Relaxed structures from a DFT study of the Ga vacancy at the Ga core of the perfect 60° dislocation in GaAs (F-43m)

They can include metastable forms and reference structures, such as a clean host or a free molecule. Learned potentials proposed many of the starting structures, and made any amorphous part.

The defect in the perfect supercell (As288Ga287, charge -1, net moment 2 μB), relaxed in r2SCAN:
575
Lattice="20.8284 -19.6372 0 20.8284 19.6372 0 0 0 16.0337" pbc="T T T"
Ga 23.139 -16.367 0
As 23.14 -13.912 0.002
Ga 18.513 -13.093 -0.001
Ga 25.455 -13.093 0.003
As 18.514 -10.637 0.001
As 25.454 -10.641 0.006
Ga 13.885 -9.818 -0.001
Ga 20.83 -9.818 0.003
Ga 27.77 -9.82 0.002
As 13.886 -7.363 0
As 20.833 -7.363 0.003
As 27.783 -7.37 0.006
Ga 9.255 -6.545 -0.002
Ga 16.201 -6.544 0.002
Ga 23.151 -6.547 0.003
As 9.256 -4.091 -0.001
As 16.202 -4.089 0.002
As 23.15 -4.092 0.002
Ga 11.571 -3.27 0
Ga 18.517 -3.27 0.002
As 11.571 -0.816 0.001
As 18.515 -0.815 0.002
As 25.463 -0.824 0
Ga 6.939 0 0
Ga 13.886 0.006 0.002
Ga 20.832 0.001 0.001
As 6.941 2.453 0.002
As 13.884 2.46 0.003
As 20.828 2.456 0.001
Ga 9.254 3.276 0.003
Ga 16.197 3.285 0.001
Ga 23.144 3.272 -0.001
As 9.255 5.726 0.005
As 16.192 5.738 -0.001
As 23.14 5.728 -0.001
Ga 11.566 6.559 0.006
Ga 18.506 6.556 -0.001
Ga 13.859 9.882 0.007
Ga 19.667 -16.367 2.002
As 19.669 -13.911 2.004
As 26.613 -13.911 2.008
Ga 15.042 -13.094 2.002
Ga 21.984 -13.093 2.006
As 15.042 -10.637 2.003
As 21.985 -10.637 2.008
As 28.93 -10.637 2.009
Ga 10.413 -9.819 2.002
Ga 17.357 -9.818 2.005
Ga 24.301 -9.819 2.009
As 10.414 -7.364 2.003
As 17.359 -7.362 2.006
As 24.306 -7.365 2.009
As 31.233 -7.361 2.005
Ga 26.628 -6.552 2.005
Ga 33.566 -6.577 1.955
Ga 12.728 -6.544 2.004
Ga 19.675 -6.544 2.007
As 5.783 -4.093 2.001
As 12.729 -4.089 2.005
As 19.675 -4.089 2.007
As 26.628 -4.097 2.003
As 33.55 -4.112 1.98
Ga 8.097 -3.273 2.003
Ga 15.044 -3.269 2.006
Ga 21.993 -3.274 2.006
Ga 28.954 -3.294 1.984
Ga 35.86 -3.291 1.98
As 1.152 -0.822 2
As 8.099 -0.819 2.004
As 15.043 -0.815 2.006
As 21.989 -0.818 2.006
As 28.937 -0.834 1.997
As 35.867 -0.829 1.994
Ga 3.466 -0.003 2.002
Ga 10.413 0.003 2.006
Ga 17.358 0.006 2.006
Ga 24.307 -0.004 2.003
Ga 31.257 -0.031 1.98
Ga 38.178 -0.008 1.996
As 31.248 2.435 1.993
As 3.469 2.452 2.004
As 10.413 2.456 2.007
As 17.355 2.46 2.006
As 24.301 2.452 2.004
As 38.183 2.45 2
Ga 5.783 3.273 2.006
Ga 12.727 3.279 2.008
Ga 19.67 3.277 2.005
Ga 26.617 3.267 2.001
Ga 33.557 3.265 1.997
As 12.724 5.73 2.008
As 19.667 5.731 2.002
As 26.613 5.724 2.002
As 33.556 5.724 2.001
Ga 21.982 6.547 2.003
Ga 28.928 6.541 2.001
Ga 8.099 6.55 2.008
Ga 15.035 6.558 2.004
As 15.028 9.01 2.004
As 21.979 9.002 2
As 28.927 8.998 2.001
Ga 10.42 9.826 2.002
Ga 17.338 9.83 1.998
Ga 24.294 9.817 2.001
As 17.316 12.28 1.97
As 24.294 12.272 1.998
Ga 19.639 13.09 1.986
Ga 26.608 13.09 2.001
As 19.66 15.544 1.992
Ga 21.974 16.36 1.998
As 20.826 -17.185 4.006
Ga 23.14 -16.366 4.008
As 16.199 -13.911 4.006
As 23.141 -13.911 4.01
Ga 18.513 -13.092 4.008
Ga 25.457 -13.091 4.011
As 11.571 -10.638 4.006
As 18.514 -10.636 4.01
As 25.458 -10.637 4.013
Ga 13.885 -9.818 4.008
Ga 20.829 -9.818 4.012
Ga 27.775 -9.82 4.012
As 13.887 -7.363 4.009
As 20.832 -7.363 4.012
As 27.773 -7.366 4.017
Ga 30.093 -6.556 4.01
Ga 9.255 -6.546 4.007
Ga 16.202 -6.543 4.011
Ga 23.15 -6.547 4.013
As 9.256 -4.091 4.007
As 16.202 -4.088 4.011
As 23.151 -4.092 4.011
As 30.09 -4.099 4.006
As 37.021 -4.093 3.995
Ga 4.623 -3.275 4.005
Ga 11.571 -3.271 4.009
Ga 18.518 -3.269 4.012
Ga 25.471 -3.279 4.006
Ga 32.408 -3.287 3.985
As 4.626 -0.82 4.006
As 11.571 -0.817 4.01
As 18.515 -0.814 4.012
As 25.464 -0.823 4.008
As 32.402 -0.828 3.998
As 39.338 -0.821 4.002
Ga 6.94 0.001 4.008
Ga 13.886 0.004 4.011
Ga 20.832 0.001 4.01
Ga 27.782 -0.012 4.002
Ga 34.715 -0.009 3.998
As 27.775 2.446 4.004
As 34.714 2.45 4.003
As 6.942 2.455 4.01
As 13.885 2.458 4.012
As 20.828 2.456 4.01
Ga 9.256 3.277 4.011
Ga 16.198 3.28 4.011
Ga 23.144 3.272 4.008
Ga 30.091 3.26 3.998
Ga 37.026 3.269 4.004
As 9.257 5.729 4.013
As 16.195 5.734 4.011
As 23.14 5.727 4.007
As 30.087 5.719 4.002
Ga 25.456 6.543 4.006
Ga 32.4 6.542 4.005
Ga 11.571 6.553 4.013
Ga 18.508 6.552 4.007
As 11.568 9.003 4.014
As 18.505 9.006 4.003
As 25.454 8.998 4.005
Ga 13.881 9.824 4.013
Ga 20.819 9.821 4.004
Ga 27.768 9.816 4.005
As 13.876 12.273 4.004
As 20.812 12.275 3.994
As 27.769 12.271 4.005
Ga 16.186 13.088 3.991
Ga 23.129 13.09 3.999
As 23.137 15.544 4.002
Ga 18.504 16.359 3.999
Ga 20.822 19.634 4.005
Ga 19.669 -16.366 6.011
As 19.671 -13.91 6.013
As 26.615 -13.909 6.016
Ga 15.042 -13.092 6.011
Ga 21.985 -13.091 6.014
As 15.043 -10.636 6.012
As 21.987 -10.636 6.016
As 28.93 -10.635 6.02
Ga 10.413 -9.82 6.01
Ga 17.358 -9.817 6.014
Ga 24.304 -9.819 6.018
As 10.413 -7.364 6.011
As 17.361 -7.362 6.015
As 24.305 -7.364 6.02
As 31.241 -7.362 6.026
Ga 26.624 -6.55 6.023
Ga 12.728 -6.544 6.013
Ga 19.678 -6.544 6.018
Ga 33.556 -6.546 6.016
As 5.784 -4.092 6.009
As 12.729 -4.089 6.013
As 19.677 -4.089 6.016
As 26.622 -4.094 6.016
As 33.555 -4.092 6.002
Ga 8.098 -3.272 6.011
Ga 15.044 -3.269 6.015
Ga 21.995 -3.274 6.016
Ga 28.941 -3.283 6.013
Ga 35.87 -3.28 6.003
As 1.155 -0.819 6.009
As 8.099 -0.818 6.013
As 15.043 -0.814 6.016
As 21.991 -0.819 6.015
As 28.934 -0.825 6.011
As 35.87 -0.822 6.006
Ga 3.468 -0.001 6.011
Ga 10.413 0.004 6.014
Ga 17.358 0.007 6.017
Ga 24.308 -0.005 6.013
Ga 31.249 -0.009 6.005
Ga 38.182 -0.004 6.007
As 31.245 2.449 6.007
As 3.47 2.454 6.012
As 10.414 2.457 6.016
As 17.354 2.463 6.019
As 24.303 2.451 6.012
As 38.184 2.453 6.009
Ga 5.785 3.275 6.014
Ga 12.728 3.28 6.017
Ga 19.67 3.277 6.014
Ga 26.619 3.265 6.011
Ga 33.559 3.269 6.007
As 12.726 5.732 6.019
As 19.667 5.732 6.012
As 26.614 5.722 6.01
As 33.557 5.726 6.009
Ga 21.982 6.547 6.011
Ga 28.929 6.539 6.008
Ga 8.102 6.55 6.018
Ga 15.04 6.553 6.018
As 15.037 9.005 6.022
As 21.979 9.002 6.01
As 28.928 8.996 6.009
Ga 10.419 9.822 6.022
Ga 17.35 9.823 6.011
Ga 24.294 9.818 6.009
As 17.351 12.276 6
As 24.292 12.273 6.005
Ga 19.663 13.091 6.005
Ga 26.608 13.09 6.008
As 19.667 15.546 6.005
Ga 21.98 16.362 6.008
As 20.828 -17.183 8.015
Ga 23.142 -16.364 8.017
As 16.2 -13.909 8.015
As 23.144 -13.909 8.018
Ga 18.514 -13.091 8.017
Ga 25.459 -13.089 8.021
As 11.571 -10.637 8.015
As 18.515 -10.635 8.018
As 25.461 -10.635 8.023
Ga 13.885 -9.818 8.016
Ga 20.831 -9.817 8.02
Ga 27.779 -9.817 8.029
As 13.886 -7.362 8.017
As 20.837 -7.362 8.023
As 27.782 -7.363 8.03
Ga 30.104 -6.551 8.045
Ga 9.254 -6.546 8.015
Ga 16.201 -6.543 8.018
Ga 23.157 -6.547 8.028
As 9.256 -4.09 8.016
As 16.202 -4.088 8.019
As 23.152 -4.092 8.022
As 30.094 -4.095 8.021
As 37.025 -4.09 8.011
Ga 4.625 -3.273 8.014
Ga 11.571 -3.27 8.017
Ga 18.518 -3.27 8.02
Ga 25.471 -3.28 8.024
Ga 32.411 -3.28 8.017
As 4.628 -0.818 8.015
As 11.572 -0.815 8.019
As 18.516 -0.815 8.02
As 25.464 -0.823 8.02
As 32.403 -0.822 8.01
As 39.341 -0.819 8.012
Ga 6.941 0.003 8.017
Ga 13.886 0.007 8.02
Ga 20.833 0.001 8.019
Ga 27.782 -0.011 8.021
Ga 34.716 -0.005 8.013
As 27.775 2.447 8.016
As 6.943 2.457 8.019
As 13.884 2.461 8.023
As 20.829 2.457 8.018
As 34.715 2.453 8.012
Ga 9.257 3.28 8.02
Ga 16.197 3.287 8.025
Ga 23.145 3.272 8.017
Ga 30.089 3.265 8.014
Ga 37.028 3.272 8.014
As 9.258 5.732 8.023
As 16.192 5.744 8.03
As 23.141 5.727 8.016
As 30.086 5.723 8.014
Ga 25.456 6.543 8.014
Ga 32.4 6.544 8.013
Ga 11.572 6.557 8.025
Ga 18.508 6.552 8.018
As 11.57 9.008 8.03
As 18.506 9.006 8.019
As 25.454 8.999 8.014
Ga 13.884 9.832 8.031
Ga 20.82 9.822 8.016
Ga 27.768 9.816 8.013
As 13.883 12.282 8.025
As 20.822 12.275 8.012
As 27.768 12.271 8.013
Ga 16.193 13.091 8.009
Ga 23.136 13.091 8.012
As 23.141 15.546 8.012
Ga 18.508 16.361 8.011
Ga 20.825 19.636 8.014
Ga 19.67 -16.364 10.019
As 19.672 -13.908 10.021
As 26.617 -13.907 10.025
Ga 15.042 -13.092 10.019
Ga 21.987 -13.09 10.023
As 15.043 -10.636 10.02
As 21.989 -10.635 10.024
As 28.936 -10.63 10.033
Ga 10.413 -9.819 10.019
Ga 17.358 -9.817 10.022
Ga 24.306 -9.817 10.028
Ga 31.255 -9.801 10.045
As 10.413 -7.364 10.019
As 17.359 -7.362 10.023
As 24.319 -7.363 10.033
Ga 26.647 -6.551 10.048
Ga 12.727 -6.544 10.021
Ga 19.675 -6.544 10.024
As 5.784 -4.092 10.018
As 12.729 -4.089 10.021
As 19.675 -4.089 10.024
As 26.63 -4.096 10.03
As 33.554 -4.091 10.019
Ga 8.098 -3.271 10.02
Ga 15.044 -3.269 10.023
Ga 21.993 -3.273 10.025
Ga 28.956 -3.293 10.043
Ga 35.866 -3.282 10.023
As 1.157 -0.818 10.018
As 8.1 -0.816 10.021
As 15.044 -0.814 10.024
As 21.99 -0.818 10.023
As 28.938 -0.831 10.025
As 35.872 -0.821 10.016
Ga 3.469 0.001 10.019
Ga 10.414 0.006 10.023
Ga 17.358 0.006 10.024
Ga 24.307 -0.004 10.024
Ga 31.253 -0.015 10.023
Ga 38.182 -0.002 10.017
As 31.246 2.446 10.018
As 3.472 2.456 10.021
As 10.415 2.46 10.025
As 17.356 2.461 10.025
As 24.302 2.452 10.021
As 38.186 2.455 10.017
Ga 5.786 3.277 10.023
Ga 12.728 3.287 10.027
Ga 19.671 3.278 10.022
Ga 26.618 3.268 10.021
Ga 33.558 3.27 10.017
As 12.725 5.741 10.033
As 19.668 5.732 10.023
As 26.614 5.724 10.019
As 33.557 5.727 10.018
Ga 21.982 6.548 10.02
Ga 28.928 6.541 10.018
Ga 8.103 6.556 10.029
Ga 15.032 6.581 10.038
As 21.98 9.002 10.02
As 28.927 8.998 10.018
Ga 17.34 9.832 10.023
Ga 24.294 9.818 10.018
As 17.346 12.282 10.017
As 24.295 12.273 10.017
Ga 19.657 13.094 10.018
Ga 26.609 13.09 10.018
As 19.67 15.548 10.015
Ga 21.981 16.364 10.016
As 31.263 -7.351 10.051
Ga 33.6 -6.555 10.085
As 15.02 9.04 10.055
As 20.829 -17.181 12.023
Ga 23.142 -16.363 12.025
As 16.2 -13.908 12.023
As 23.144 -13.908 12.027
Ga 18.514 -13.091 12.025
Ga 25.46 -13.088 12.03
As 11.57 -10.638 12.023
As 18.515 -10.635 12.026
As 25.462 -10.634 12.031
Ga 13.885 -9.818 12.024
Ga 20.831 -9.818 12.028
Ga 27.781 -9.81 12.042
As 13.886 -7.363 12.025
As 20.833 -7.362 12.028
Ga 9.254 -6.545 12.024
Ga 16.201 -6.543 12.027
Ga 23.151 -6.547 12.031
As 9.256 -4.09 12.024
As 16.202 -4.088 12.027
As 23.15 -4.092 12.029
As 30.124 -4.109 12.037
As 37.03 -4.09 12.022
Ga 4.624 -3.273 12.023
Ga 11.571 -3.27 12.026
Ga 18.517 -3.27 12.028
Ga 25.471 -3.28 12.032
As 4.628 -0.818 12.024
As 11.571 -0.815 12.027
As 18.516 -0.815 12.028
As 25.464 -0.823 12.027
As 32.411 -0.834 12.023
As 39.344 -0.817 12.019
Ga -0.003 0 12.021
Ga 6.941 0.003 12.025
Ga 13.886 0.006 12.028
Ga 20.832 0.001 12.027
Ga 27.783 -0.01 12.028
Ga 34.715 -0.002 12.022
As 27.775 2.448 12.024
As 6.944 2.458 12.027
As 13.885 2.461 12.029
As 20.829 2.457 12.027
As 34.716 2.456 12.02
Ga 9.258 3.284 12.029
Ga 16.197 3.285 12.029
Ga 23.144 3.272 12.025
Ga 30.09 3.264 12.023
Ga 37.029 3.272 12.022
As 9.261 5.737 12.033
As 16.193 5.74 12.031
As 23.14 5.728 12.024
As 30.086 5.722 12.023
Ga 25.456 6.544 12.023
Ga 32.399 6.543 12.023
Ga 11.572 6.579 12.037
Ga 18.507 6.557 12.026
As 18.501 9.009 12.028
As 25.454 8.999 12.023
Ga 20.815 9.823 12.023
Ga 27.768 9.817 12.022
As 20.818 12.276 12.022
As 27.769 12.272 12.022
Ga 16.119 13.085 12.007
Ga 23.131 13.091 12.022
As 23.139 15.546 12.021
Ga 18.502 16.363 12.016
As 27.823 -7.36 12.05
Ga 30.186 -6.578 12.133
Ga 32.459 -3.306 12.083
As 11.567 9.028 12.058
Ga 13.855 9.941 12.064
As 13.794 12.396 12.185
Ga 19.669 -16.365 14.027
As 19.671 -13.909 14.029
As 26.615 -13.91 14.033
Ga 15.042 -13.093 14.028
Ga 21.985 -13.091 14.031
As 15.042 -10.636 14.029
As 21.986 -10.636 14.032
As 28.933 -10.634 14.041
Ga 10.412 -9.819 14.027
Ga 17.357 -9.818 14.03
Ga 24.303 -9.819 14.034
As 10.413 -7.364 14.028
As 17.359 -7.362 14.031
As 24.308 -7.364 14.034
Ga 26.633 -6.556 14.035
Ga 12.728 -6.544 14.029
Ga 19.675 -6.544 14.032
As 33.595 -4.321 13.985
As 5.783 -4.092 14.027
As 12.729 -4.089 14.03
As 19.675 -4.089 14.032
As 26.63 -4.098 14.032
Ga 8.097 -3.272 14.028
Ga 15.044 -3.269 14.031
Ga 21.992 -3.274 14.032
Ga 28.959 -3.295 14.031
Ga 35.795 -3.292 14.004
As 1.154 -0.82 14.026
As 8.099 -0.817 14.03
As 15.043 -0.814 14.032
As 21.989 -0.818 14.031
As 28.939 -0.832 14.029
As 35.872 -0.824 14.018
Ga 3.467 -0.001 14.028
Ga 10.413 0.005 14.031
Ga 17.358 0.006 14.032
Ga 24.307 -0.004 14.03
Ga 31.257 -0.018 14.025
Ga 38.179 -0.006 14.022
As 31.246 2.444 14.026
As 3.47 2.453 14.029
As 10.414 2.459 14.033
As 17.355 2.461 14.032
As 24.302 2.452 14.029
As 38.185 2.453 14.025
Ga 5.784 3.275 14.031
Ga 12.727 3.285 14.033
Ga 19.67 3.279 14.03
Ga 26.618 3.268 14.028
Ga 33.558 3.268 14.025
As 12.725 5.737 14.036
As 19.666 5.733 14.03
As 26.614 5.724 14.027
As 33.557 5.725 14.027
Ga 21.981 6.548 14.028
Ga 28.928 6.541 14.026
Ga 8.101 6.556 14.036
Ga 15.032 6.575 14.032
As 15.017 9.026 14.038
As 21.978 9.003 14.027
As 28.927 8.998 14.027
Ga 17.329 9.839 14.028
Ga 24.293 9.818 14.026
As 17.327 12.289 14.01
As 24.294 12.273 14.025
Ga 19.641 13.091 14.023
Ga 26.608 13.09 14.027
As 19.663 15.546 14.021
Ga 21.975 16.361 14.025
Ga 31.227 -9.722 14.052
As 31.495 -7.309 14.081
Ga 32.453 -3.36 15.938
As 13.761 12.314 15.909
As 20.825 -17.186 16.031
As 16.198 -13.912 16.032
As 11.57 -10.638 16.032
Ga 30.129 -6.602 15.964
As 30.11 -4.128 16.024
As 37.008 -4.094 16.002
Ga 4.623 -3.275 16.031
Ga 25.471 -3.281 16.032
As 32.413 -0.87 16.011
As 4.626 -0.82 16.032
As 39.337 -0.825 16.026
Ga 27.782 -0.011 16.029
Ga 34.71 -0.016 16.018
As 27.774 2.448 16.031
As 34.713 2.446 16.028
Ga 30.089 3.264 16.029
Ga 37.026 3.267 16.029
As 30.086 5.722 16.03
Ga 25.455 6.544 16.031
Ga 32.399 6.543 16.031
As 11.562 9.001 16.031
As 18.501 9.009 16.028
As 25.453 8.999 16.03
Ga 20.815 9.822 16.03
Ga 27.768 9.817 16.031
As 20.815 12.275 16.024
As 27.769 12.272 16.03
Ga 16.093 13.083 15.989
Ga 23.13 13.09 16.029
As 23.137 15.544 16.028
Ga 18.489 16.353 16.021
Ga 20.82 19.632 16.029
